Calculated properties

Within HSEsol, ordered Ba$_{0.5}$Sr$_{0.5}$ZrO$_3$ (space group #25) (on the lattice of BaSrTi2O6) is found to have a theoretical minimum direct energy gap of 5.198 eV.